Computed values

an O vacancy in amorphous InGaZnO4 (cooled at 3 K/ps), 168-atom sample no. 1 | DD-PBE0 + transition-state theory with r²SCAN prefactors (remark: a learned potential made the glass; not checked against measurements; the highest saddle's energy is only estimated) | E_a of defect diffusion in charge state +2, 100–400 °C 1.61 eV | log10 of the diffusion pre-exponential factor D_0 in cm²/s, charge state +2, 100 to 400 °C -0.3